DFT results

We ran MACE-MPA-0 (machine-learned potential) on Sr5Ta2Sb2O15 (space group No. 156) and found that its E_form is -2.73 eV per atom.

We ran optPBE-vdW on V3Mn2Co (space group No. 123) (remark: doubtful: it includes the strain energy of another functional's geometry) and found that its E_form is -0.23 eV per atom.